Relaxed structures from a DFT study of Ga on Si's site near the interface of SiO2 on the polar faces of Al0.25Ga0.75N

They can include metastable forms and reference structures, such as a clean host or a free molecule. Learned potentials proposed many of the starting structures, and made any amorphous part.

A periodic cell (Al20Ga60H6N75O73Si32, charge +3), relaxed in r2SCAN:
266
Lattice="11.4786 0 0 -0.4415 11.4701 0 0.8757 -0.6175 24.9292" pbc="T T T"
N 2.254 8.83 0.426
N 8.416 7.185 0.53
N 4.565 11.054 0.648
N 9.346 4.15 0.671
N 6.192 4.865 0.746
N 3.243 5.695 0.727
N 0.104 6.441 0.669
N 5.351 7.916 0.699
N 0.985 3.378 0.845
N 10.705 9.554 0.82
N 7.712 10.325 0.809
N 1.811 0.384 0.864
N 10.317 1.118 0.919
N 7.174 1.886 0.869
N 4.084 2.683 0.979
Ga 1.865 7.014 1.245
Ga 10.242 7.702 1.221
Ga 4.027 9.267 1.247
Ga 3.669 0.846 1.341
Ga 11.105 4.694 1.312
Ga 7.978 5.391 1.26
Ga 7.15 8.517 1.325
Al 1 10.036 1.289
Ga 6.757 0.086 1.399
Ga 8.967 2.388 1.395
Ga 2.729 3.964 1.443
Al 4.968 6.148 1.383
Al 9.428 10.841 1.413
Al 0.532 1.646 1.455
Ga 5.864 3.154 1.518
N 7.996 5.446 3.244
N 1.935 7.013 3.242
N 10.238 7.721 3.203
N 4.066 9.223 3.233
N 1.062 9.978 3.2
N 6.737 0.089 3.326
N 3.681 0.852 3.298
N 0.587 1.644 3.319
N 8.936 2.407 3.342
N 11.134 4.693 3.268
N 4.971 6.213 3.282
N 7.117 8.488 3.263
N 9.401 10.79 3.292
N 5.872 3.201 3.423
N 2.768 3.996 3.372
Ga 1.904 0.324 3.879
Ga 10.284 1.121 3.912
Ga 0.991 3.439 3.94
Ga 9.362 4.213 3.914
Al 6.284 4.975 3.925
Al 3.225 5.75 3.905
Ga 0.132 6.482 3.859
Ga 8.48 7.22 3.88
Al 5.386 7.982 3.87
Al 2.341 8.754 3.882
Ga 10.742 9.499 3.851
Ga 7.629 10.269 3.919
Ga 4.531 11.017 3.925
Ga 7.18 1.88 3.974
Ga 4.083 2.656 3.951
N 1.909 0.35 5.827
N 10.291 1.125 5.849
N 6.301 4.981 5.822
N 3.208 5.769 5.812
N 0.164 6.465 5.84
N 8.498 7.252 5.836
N 5.389 8.033 5.781
N 2.376 8.749 5.81
N 10.747 9.525 5.803
N 7.17 1.853 5.908
N 4.091 2.662 5.89
N 0.971 3.46 5.876
N 9.421 4.228 5.866
N 7.599 10.316 5.869
N 4.571 11.018 5.887
Ga 8.96 2.416 6.447
Ga 2.762 3.974 6.449
Al 11.161 4.716 6.445
Al 1.905 6.996 6.416
Ga 10.278 7.749 6.434
Al 4.117 9.263 6.446
Ga 1.031 10.038 6.443
Ga 9.403 10.797 6.429
Al 6.743 0.098 6.468
Ga 3.677 0.856 6.468
Ga 0.587 1.642 6.452
Ga 5.874 3.199 6.49
Ga 8.056 5.472 6.507
Ga 4.988 6.256 6.5
Ga 7.152 8.513 6.483
N 11.173 4.698 8.338
N 1.92 6.985 8.326
N 6.758 0.124 8.361
N 3.665 0.911 8.429
N 0.633 1.611 8.396
N 8.975 2.413 8.37
N 2.807 3.942 8.394
N 10.261 7.784 8.384
N 7.132 8.497 8.449
N 4.169 9.244 8.362
N 1.05 10.108 8.422
N 9.421 10.8 8.364
N 5.858 3.243 8.451
N 8.028 5.459 8.466
N 5.054 6.26 8.499
Al 4.114 2.696 8.946
Ga 0.116 6.491 8.934
Ga 2.379 8.777 8.916
Al 1.941 0.4 8.992
Ga 10.305 1.127 8.965
Ga 7.21 1.922 9.009
Ga 1.03 3.42 9.014
Ga 9.413 4.19 9.023
Ga 3.268 5.71 9.029
Ga 10.741 9.55 9.024
Ga 7.65 10.302 8.987
Ga 4.563 11.057 8.997
Al 6.316 4.969 9.138
Ga 8.51 7.253 9.091
Al 5.425 8.023 9.14
N 4.083 2.746 10.807
N 1.968 0.423 10.946
N 10.312 1.154 10.87
N 7.281 1.935 10.948
N 9.445 4.136 10.945
N 0.148 6.539 10.86
N 2.362 8.736 10.884
N 7.693 10.32 10.9
N 1 3.357 10.963
N 3.201 5.76 11.02
N 8.541 7.264 11.031
N 10.775 9.598 11.019
N 4.553 11.052 10.971
N 6.328 4.959 11.112
N 5.373 8.101 11.114
Al 1.871 6.995 11.214
Ga 3.785 0.983 11.415
Ga 1.104 10.087 11.361
Ga 6.787 0.152 11.518
Al 0.559 1.597 11.539
Ga 11.212 4.719 11.511
Ga 9.42 10.874 11.534
Al 9.025 2.393 11.568
Ga 5.851 3.109 11.583
Ga 2.755 3.934 11.649
Ga 8.164 5.448 11.691
Ga 10.315 7.771 11.735
Ga 7.228 8.569 11.674
Al 4.006 9.363 11.663
Ga 4.976 6.263 11.792
O 5.3 2.019 13.028
O 11.782 1.096 13.18
H 2.752 3.844 13.181
O 11.462 5.196 13.241
O 3.116 9.719 13.167
O 6.999 -0.122 13.271
O 9.32 2.165 13.261
H 10.53 7.915 13.25
O 8.777 5.363 13.398
O 7.668 8.926 13.423
O 4.928 6.193 13.612
O 9.204 11.083 13.634
Si 10.363 1.153 13.952
Si 7.648 10.427 13.994
Si 10.175 5.263 14.198
Si 5.374 2.286 14.637
Si 3.288 9.345 14.74
O 6.528 3.445 14.852
O 3.259 7.747 14.935
O 3.847 2.703 15.001
Si 4.181 6.407 15.026
O 4.722 9.921 15.147
O 10.248 3.976 15.162
O 3.107 5.213 15.32
O 10.257 6.516 15.261
O 10.695 1.48 15.508
O 7.235 10.586 15.548
O 5.752 1.017 15.557
O 1.274 3.241 15.683
O 2.077 9.966 15.658
Si 2.839 3.685 15.796
Si 5.683 10.957 15.912
Si 11.184 2.976 15.991
O 7.978 5.537 16.058
Si 7.258 4.042 16.178
O 5.229 6.563 16.287
Si 9.144 6.646 16.407
O 11.065 9.886 16.604
O 8.887 8.242 16.652
O 8.252 2.944 16.843
Si 1.159 9.762 16.962
O 6.049 4.258 17.235
O 3.261 3.55 17.331
O 0.422 7.332 17.302
Si 9.697 9.442 17.411
O 5.413 10.664 17.465
O 10.763 3.231 17.559
O 1.468 8.186 17.595
Si 5.631 5.766 17.66
O 8.755 10.712 17.761
O 9.666 6.145 17.933
Si 9.242 2.98 18.136
O 1.668 10.629 18.227
O 6.971 6.286 18.494
Si 3.195 4.503 18.63
O 4.316 5.694 18.59
Ga 11.762 6.085 18.709
O 1.722 5.084 18.754
O 9.299 1.601 18.949
O 10.262 8.936 18.853
Si 5.772 -0.318 18.978
Si 8.419 5.761 19.032
Si 8.8 0.08 19.111
O 4.743 0.933 19.105
O 8.676 4.16 19.129
O 7.232 0.157 19.438
Si 1.991 -0.331 19.782
O 2.264 1.259 19.827
O 3.668 3.477 19.782
O 4.911 9.848 19.903
Si 3.757 1.897 19.985
Si 10.301 9.755 20.268
O 11.353 6.33 20.406
O 8.729 6.547 20.397
O 11.609 10.687 20.365
O 9.053 10.774 20.354
O 2.64 10.526 20.815
Si 10.107 6.967 21.17
O 10.257 8.57 21.344
Si 4.042 9.891 21.259
O 4.377 1.828 21.471
O 5.428 -0.489 22.209
O 3.71 8.636 22.22
Si 5.135 1.142 22.655
O 10.02 6.371 22.687
O 1.586 7.282 23.181
O 6.074 8.612 23.194
O 6.45 1.747 23.325
O 5.267 3.995 23.317
O 11.439 4.232 23.273
O 10.122 1.883 23.379
O 8.704 4.028 23.351
O 2.703 4.635 23.353
O 7.338 6.22 23.436
O 1.479 0.856 23.481
O 4.661 6.506 23.498
O 8.667 8.321 23.524
Si 2.698 8.365 23.509
O 7.675 10.877 23.477
Ga 1.15 5.547 23.63
O 2.041 9.872 23.579
O 10.266 10.342 23.579
Ga 6.979 3.626 23.739
Si 8.871 6.744 23.744
Ga 5.984 10.313 23.711
O 4.028 0.729 23.785
Si 10.152 3.434 23.777
Ga 11.218 0.579 23.866
Si 4.155 4.992 23.858
Si 6.085 7.191 23.856
Si 2.638 -0.062 24.048
Si 8.797 9.849 23.96
H 1.902 2.761 24.748
H 11.531 9.02 24.726
H 8.018 1.231 24.773
H 5.018 2.127 24.897

A periodic cell (Al20Ga60H6N75O73Si32, charge +1), relaxed in r2SCAN:
266
Lattice="11.4786 0 0 -0.4415 11.4701 0 0.8757 -0.6175 24.9292" pbc="T T T"
N 2.248 8.833 0.426
N 8.413 7.187 0.523
N 4.563 11.054 0.649
N 9.34 4.152 0.665
N 6.185 4.867 0.742
N 3.237 5.695 0.727
N 0.098 6.442 0.663
N 5.346 7.916 0.7
N 0.98 3.379 0.842
N 10.701 9.558 0.82
N 7.709 10.331 0.812
N 1.808 0.385 0.859
N 10.314 1.123 0.917
N 7.17 1.889 0.867
N 4.078 2.681 0.971
Ga 10.238 7.703 1.227
Ga 3.665 0.846 1.348
Ga 11.098 4.696 1.317
Ga 7.973 5.394 1.264
Ga 1.857 7.014 1.252
Ga 7.149 8.52 1.329
Ga 4.022 9.268 1.256
Al 0.995 10.039 1.297
Ga 6.754 0.09 1.409
Ga 8.962 2.392 1.403
Ga 2.723 3.962 1.448
Al 4.963 6.149 1.387
Al 9.425 10.846 1.422
Al 0.529 1.647 1.46
Ga 5.858 3.155 1.52
N 7.99 5.448 3.24
N 1.93 7.014 3.239
N 10.233 7.722 3.2
N 4.061 9.225 3.233
N 1.058 9.98 3.199
N 6.733 0.092 3.326
N 3.677 0.852 3.297
N 0.583 1.643 3.316
N 8.932 2.409 3.341
N 11.128 4.692 3.265
N 4.965 6.215 3.28
N 7.111 8.492 3.261
N 9.397 10.793 3.293
N 5.867 3.204 3.42
N 2.763 3.997 3.369
Ga 1.899 0.327 3.89
Ga 10.28 1.124 3.926
Ga 0.984 3.439 3.948
Ga 9.356 4.214 3.923
Al 6.279 4.977 3.932
Al 3.219 5.751 3.912
Ga 0.124 6.482 3.868
Ga 8.475 7.222 3.888
Al 5.382 7.984 3.878
Al 2.335 8.756 3.89
Ga 10.736 9.501 3.862
Ga 7.625 10.273 3.931
Ga 4.528 11.021 3.936
Ga 7.176 1.885 3.984
Ga 4.079 2.658 3.96
N 1.908 0.349 5.827
N 6.297 4.982 5.82
N 3.204 5.768 5.809
N 0.161 6.461 5.838
N 8.495 7.254 5.835
N 5.385 8.035 5.781
N 2.375 8.748 5.808
N 10.746 9.524 5.804
N 10.289 1.125 5.853
N 7.166 1.854 5.908
N 4.087 2.661 5.888
N 0.966 3.458 5.875
N 9.417 4.226 5.865
N 7.596 10.319 5.872
N 4.571 11.018 5.889
Al 1.901 6.993 6.424
Ga 10.276 7.749 6.447
Ga 9.405 10.796 6.442
Al 6.743 0.101 6.483
Ga 3.673 0.856 6.481
Ga 0.585 1.638 6.468
Ga 8.958 2.413 6.461
Ga 5.871 3.199 6.5
Ga 2.755 3.972 6.461
Al 11.157 4.711 6.454
Ga 8.055 5.473 6.517
Ga 4.984 6.255 6.511
Ga 7.152 8.514 6.494
Al 4.114 9.263 6.456
Ga 1.029 10.038 6.457
N 11.17 4.692 8.335
N 1.918 6.982 8.321
N 6.754 0.129 8.368
N 3.662 0.909 8.428
N 0.636 1.605 8.405
N 8.968 2.407 8.376
N 5.853 3.243 8.449
N 2.804 3.939 8.394
N 10.262 7.781 8.386
N 7.127 8.499 8.449
N 4.165 9.248 8.366
N 1.053 10.109 8.425
N 9.424 10.795 8.37
N 8.023 5.458 8.465
N 5.049 6.261 8.5
Ga 0.109 6.487 8.943
Ga 2.374 8.771 8.924
Al 1.945 0.399 9.018
Ga 10.3 1.125 8.973
Ga 7.201 1.927 9.028
Al 4.108 2.696 8.957
Ga 1.023 3.42 9.031
Ga 9.407 4.187 9.026
Ga 3.261 5.706 9.041
Ga 10.743 9.548 9.04
Ga 7.647 10.302 8.992
Ga 4.56 11.066 9.012
Al 6.312 4.966 9.141
Ga 8.504 7.254 9.095
Al 5.421 8.026 9.143
N 4.09 2.739 10.8
N 10.315 1.149 10.876
N 9.437 4.13 10.939
N 0.154 6.523 10.86
N 2.363 8.721 10.884
N 7.698 10.317 10.902
N 1.985 0.419 10.967
N 7.267 1.94 10.973
N 1.005 3.349 10.97
N 3.201 5.752 11.025
N 8.54 7.26 11.029
N 10.791 9.591 11.029
N 4.558 11.059 10.98
N 6.321 4.949 11.1
N 5.367 8.105 11.115
Al 1.87 6.98 11.222
Ga 1.122 10.083 11.403
Ga 6.805 0.14 11.519
Ga 3.807 0.998 11.482
Al 0.563 1.591 11.544
Ga 11.205 4.704 11.515
Ga 9.432 10.865 11.526
Al 9.028 2.393 11.56
Ga 5.831 3.099 11.601
Al 3.997 9.372 11.65
Ga 2.756 3.916 11.668
Ga 8.165 5.435 11.672
Ga 10.32 7.758 11.739
Ga 7.236 8.564 11.669
Ga 4.985 6.251 11.776
O 5.155 2.009 13.065
O 3.045 9.802 13.126
O 11.779 1.085 13.185
H 2.812 3.791 13.187
O 11.43 5.188 13.245
H 10.546 7.892 13.249
O 7.008 -0.081 13.284
O 9.317 2.157 13.253
O 8.733 5.361 13.385
O 7.646 8.931 13.423
O 5.01 6.142 13.596
O 9.202 11.074 13.644
Si 10.355 1.146 13.945
Si 7.638 10.432 13.988
Si 10.129 5.275 14.181
Si 5.304 2.262 14.68
O 3.258 7.729 14.73
Si 3.259 9.337 14.678
O 6.488 3.401 14.827
Si 4.185 6.409 14.953
O 4.717 9.885 15.056
O 3.833 2.703 15.203
O 10.178 3.987 15.152
O 3.106 5.224 15.231
O 10.206 6.53 15.236
O 10.665 1.489 15.502
O 7.213 10.572 15.546
O 5.702 0.972 15.575
O 1.216 3.264 15.602
O 2.099 9.874 15.679
Si 2.758 3.753 15.804
Si 5.651 10.905 15.877
Si 11.135 2.999 15.963
O 7.881 5.595 15.978
Si 7.203 4.09 16.122
O 5.161 6.641 16.264
Si 9.084 6.677 16.366
O 8.865 8.294 16.588
O 11.145 9.771 16.61
O 8.2 3.023 16.83
Si 1.231 9.632 17.023
O 5.964 4.315 17.153
O 0.74 7.065 17.303
O 2.928 3.808 17.388
Si 9.742 9.421 17.373
O 5.358 10.528 17.418
O 10.732 3.237 17.539
Si 5.614 5.832 17.613
O 8.875 10.761 17.69
O 1.574 8.196 17.804
O 9.537 6.201 17.869
Si 9.202 3.046 18.112
O 1.733 10.654 18.19
O 6.929 6.322 18.474
O 4.345 5.768 18.602
Si 3.29 4.543 18.76
O 10.237 8.921 18.845
Si 5.81 -0.463 18.935
O 9.21 1.653 18.911
Ga 0.729 6.229 18.912
Si 8.849 0.096 19.03
Si 8.399 5.814 18.987
O 4.813 0.801 19.107
O 8.642 4.205 19.127
O 7.279 0.007 19.34
O 1.967 5.098 19.454
O 4.006 3.375 19.61
Si 2.046 -0.332 19.735
O 2.344 1.264 19.792
Si 3.869 1.829 19.934
O 4.951 9.743 19.915
Si 10.323 9.779 20.228
O 11.669 10.664 20.325
O 9.128 10.859 20.299
O 11.357 6.439 20.43
O 8.706 6.585 20.373
O 2.685 10.527 20.793
Si 10.072 7.026 21.142
O 10.2 8.633 21.344
Si 4.063 9.862 21.253
O 4.402 1.802 21.456
O 5.448 -0.507 22.199
O 3.704 8.629 22.232
Si 5.147 1.12 22.647
O 9.995 6.399 22.659
O 1.578 7.287 23.184
O 6.065 8.606 23.192
O 6.451 1.739 23.325
O 5.255 3.986 23.32
O 8.694 4.022 23.345
O 11.421 4.249 23.265
O 10.129 1.889 23.37
O 2.696 4.637 23.354
O 7.332 6.219 23.437
O 1.48 0.859 23.479
O 4.66 6.498 23.498
O 8.648 8.329 23.536
Si 2.689 8.369 23.517
O 7.674 10.877 23.474
Ga 1.14 5.553 23.623
O 2.028 9.874 23.572
O 10.266 10.347 23.587
Ga 6.971 3.625 23.743
Si 8.865 6.751 23.737
Ga 5.986 10.305 23.718
O 4.033 0.711 23.77
Si 10.145 3.438 23.774
Ga 11.218 0.584 23.872
Si 4.148 4.988 23.863
Si 6.08 7.188 23.86
Si 2.635 -0.063 24.045
Si 8.797 9.855 23.965
H 1.897 2.763 24.746
H 11.526 9.025 24.727
H 8.013 1.232 24.771
H 5.009 2.124 24.89

A periodic cell (Al20Ga60H6N75O73Si32, charge +2, net moment 1 μB), relaxed in HSE06:
266
Lattice="11.4786 0 0 -0.4415 11.4701 0 0.8757 -0.6175 24.9292" pbc="T T T"
N 2.252 8.837 0.427
N 8.409 7.2 0.536
N 9.339 4.161 0.667
N 6.185 4.871 0.743
N 3.238 5.699 0.724
N 0.101 6.448 0.673
N 5.345 7.925 0.705
N 4.557 11.062 0.656
N 0.979 3.382 0.848
N 10.7 9.563 0.82
N 7.703 10.333 0.813
N 1.807 0.388 0.867
N 10.308 1.128 0.919
N 7.166 1.896 0.87
N 4.078 2.685 0.98
Ga 10.24 7.711 1.234
Ga 11.098 4.699 1.321
Ga 7.97 5.399 1.267
Ga 1.862 7.019 1.255
Ga 7.142 8.526 1.339
Ga 4.02 9.275 1.26
Al 0.994 10.041 1.299
Ga 6.75 0.097 1.412
Ga 3.662 0.852 1.36
Ga 8.957 2.4 1.404
Ga 2.724 3.966 1.448
Al 4.962 6.152 1.388
Al 9.423 10.85 1.422
Al 0.524 1.65 1.464
Ga 5.855 3.161 1.526
N 7.986 5.45 3.238
N 1.927 7.015 3.238
N 10.229 7.723 3.202
N 4.057 9.228 3.233
N 1.055 9.98 3.2
N 6.727 0.096 3.327
N 3.673 0.856 3.304
N 0.579 1.645 3.319
N 8.926 2.413 3.338
N 11.123 4.696 3.264
N 4.962 6.217 3.278
N 7.106 8.494 3.263
N 9.391 10.793 3.29
N 5.862 3.207 3.423
N 2.76 4 3.369
Ga 1.895 0.328 3.887
Ga 10.272 1.127 3.914
Ga 0.979 3.445 3.942
Ga 9.351 4.217 3.919
Al 6.276 4.979 3.93
Al 3.216 5.753 3.91
Ga 0.122 6.483 3.865
Ga 8.468 7.223 3.885
Al 5.377 7.985 3.874
Al 2.333 8.755 3.886
Ga 10.73 9.502 3.855
Ga 7.617 10.276 3.924
Ga 4.523 11.022 3.934
Ga 7.171 1.888 3.982
Ga 4.075 2.664 3.96
N 1.901 0.348 5.826
N 10.279 1.126 5.841
N 6.293 4.981 5.816
N 3.2 5.766 5.807
N 0.156 6.46 5.834
N 8.486 7.251 5.828
N 5.381 8.032 5.774
N 2.368 8.745 5.804
N 10.735 9.522 5.797
N 7.16 1.855 5.905
N 4.082 2.661 5.889
N 0.962 3.46 5.867
N 9.411 4.228 5.859
N 7.588 10.317 5.863
N 4.562 11.017 5.885
Ga 0.573 1.642 6.444
Ga 8.953 2.416 6.449
Al 11.15 4.71 6.445
Al 1.896 6.99 6.416
Ga 10.266 7.744 6.429
Al 4.111 9.258 6.44
Ga 1.019 10.033 6.436
Ga 9.393 10.799 6.424
Al 6.737 0.1 6.469
Ga 3.668 0.856 6.471
Ga 5.866 3.2 6.495
Ga 2.749 3.971 6.451
Ga 8.048 5.471 6.51
Ga 4.981 6.253 6.499
Ga 7.146 8.513 6.482
N 11.161 4.687 8.329
N 1.913 6.978 8.319
N 4.161 9.237 8.349
N 6.744 0.125 8.352
N 3.653 0.903 8.429
N 0.616 1.61 8.38
N 8.963 2.411 8.363
N 5.848 3.243 8.448
N 2.798 3.936 8.386
N 10.247 7.768 8.368
N 7.124 8.494 8.438
N 1.035 10.095 8.409
N 9.404 10.798 8.352
N 8.017 5.453 8.46
N 5.046 6.255 8.486
Ga 10.286 1.126 8.949
Al 4.104 2.701 8.942
Ga 0.099 6.482 8.921
Ga 2.373 8.769 8.898
Al 1.914 0.396 8.956
Ga 7.199 1.921 9.004
Ga 1.017 3.418 9.011
Ga 9.397 4.186 9.02
Ga 3.263 5.702 9.023
Ga 10.708 9.536 8.993
Ga 7.63 10.3 8.976
Ga 4.56 11.046 8.982
Al 6.31 4.969 9.138
Ga 8.493 7.244 9.085
Al 5.422 8.015 9.124
N 4.087 2.723 10.8
N 0.149 6.52 10.84
N 1.934 0.401 10.904
N 10.303 1.145 10.855
N 7.276 1.928 10.939
N 9.433 4.135 10.942
N 2.351 8.733 10.869
N 7.671 10.319 10.888
N 1.002 3.346 10.953
N 3.199 5.753 11.005
N 8.534 7.25 11.023
N 10.743 9.577 10.981
N 4.539 11.036 10.961
N 6.319 4.959 11.11
N 5.375 8.087 11.089
Al 1.868 6.981 11.172
Ga 3.743 0.952 11.301
Ga 1.059 10.065 11.267
Ga 6.78 0.149 11.515
Al 0.544 1.592 11.507
Al 9.024 2.389 11.539
Ga 11.208 4.705 11.495
Ga 9.406 10.866 11.486
Ga 5.853 3.102 11.567
Ga 7.235 8.563 11.649
Al 4.012 9.332 11.637
Ga 2.75 3.917 11.65
Ga 8.171 5.437 11.689
Ga 10.312 7.751 11.71
Ga 4.97 6.255 11.773
O 5.372 2.095 13.059
O 11.783 1.091 13.154
O 9.327 2.172 13.239
H 2.806 3.843 13.177
O 11.451 5.192 13.229
H 10.567 7.889 13.224
O 3.203 9.584 13.188
O 6.976 -0.14 13.273
O 8.766 5.39 13.418
O 7.675 8.92 13.405
O 4.898 6.258 13.609
O 9.194 11.089 13.612
Si 10.362 1.15 13.912
Si 7.644 10.418 13.962
Si 10.171 5.268 14.179
Si 5.416 2.311 14.649
Si 3.333 9.313 14.764
O 6.536 3.49 14.921
O 3.883 2.672 15.048
Si 4.209 6.391 15.047
O 3.304 7.744 15.11
O 10.264 3.989 15.165
O 4.705 9.971 15.222
O 3.137 5.196 15.332
O 10.284 6.503 15.284
O 10.709 1.484 15.473
O 7.258 10.563 15.532
O 5.83 1.049 15.57
O 2.064 9.952 15.62
O 1.298 3.229 15.682
Si 2.864 3.667 15.791
Si 5.729 10.987 15.917
Si 11.202 2.972 15.957
O 8.018 5.516 16.142
Si 7.285 4.025 16.239
O 5.287 6.486 16.299
Si 9.179 6.629 16.42
O 11.049 9.887 16.596
O 8.904 8.215 16.694
O 8.286 2.915 16.869
Si 1.146 9.82 16.909
O 3.265 3.553 17.338
O 6.112 4.223 17.339
O 0.441 7.392 17.374
Si 9.686 9.446 17.42
O 10.8 3.22 17.545
O 5.496 10.715 17.486
O 1.446 8.182 17.576
Si 5.664 5.735 17.693
O 8.747 10.707 17.784
O 9.734 6.135 17.965
Si 9.291 2.961 18.138
O 1.652 10.622 18.203
O 7.001 6.278 18.529
Si 3.195 4.509 18.622
O 4.336 5.682 18.61
O 1.733 5.136 18.693
Ga 11.681 5.972 18.729
O 10.283 8.948 18.849
Si 5.81 -0.284 18.994
O 9.359 1.592 18.966
Si 8.445 5.744 19.049
Si 8.819 0.087 19.136
O 4.766 0.956 19.114
O 8.738 4.151 19.133
O 7.261 0.201 19.482
Si 2.002 -0.339 19.763
O 2.277 1.245 19.805
O 3.622 3.483 19.791
O 4.948 9.879 19.914
Si 3.758 1.905 19.982
Si 10.32 9.751 20.271
O 11.355 6.307 20.426
O 8.751 6.537 20.405
O 11.626 10.684 20.353
O 9.073 10.765 20.365
O 2.655 10.499 20.767
Si 10.118 6.959 21.191
O 10.284 8.561 21.334
Si 4.056 9.896 21.258
O 4.366 1.835 21.469
O 5.41 -0.478 22.222
O 3.714 8.644 22.213
Si 5.119 1.154 22.66
O 10.009 6.387 22.705
O 1.604 7.288 23.182
O 6.065 8.622 23.206
O 6.43 1.764 23.319
O 5.274 4.028 23.304
O 8.7 4.029 23.346
O 11.429 4.261 23.272
O 10.143 1.907 23.366
O 2.71 4.648 23.351
O 7.335 6.24 23.444
O 1.473 0.844 23.486
O 4.656 6.524 23.508
O 8.662 8.339 23.521
Si 2.711 8.371 23.518
O 7.662 10.883 23.487
Ga 1.16 5.555 23.648
O 2.065 9.882 23.574
O 10.248 10.358 23.585
Ga 6.976 3.641 23.748
Ga 5.973 10.32 23.727
O 4.013 0.749 23.784
Si 10.151 3.451 23.78
Si 8.861 6.766 23.761
Ga 11.211 0.59 23.879
Si 4.158 5.006 23.863
Si 6.08 7.203 23.871
Si 8.786 9.862 23.975
Si 2.635 -0.058 24.06
H 11.525 9.034 24.73
H 8.007 1.237 24.777
H 1.894 2.757 24.754
H 5.011 2.118 24.9
